DFT results

r2SCAN meta-GGA predicts that a neutral missing Cu atom (site 2 of 3) in Pd3Cu5 in Cmmm (cell size N_atoms = 32) has a DOS within ~0.4 eV of EF of 0.490 states/eV per atom.